DFT results

gaseous Rh(NMe2)⁻, doublet, anion of: (dimethylamido)rhodium by ωB97X-D3(BJ) → zero-point energy 2.166 eV